DFT results

## CsAuS2 in P4/mbm
HSE06 results
bulk modulus: 24 GPa

## AlTa2W5 in Pm
PBEsol results
bulk modulus: 261 GPa

## Li2BaSiSTe2Se in Cm
PET-OMat-S (machine-learned potential) results
bulk modulus: 27 GPa

## MoWSi3C5 in Cm
MACE-MPA-0 (machine-learned potential) results
bulk modulus: 178 GPa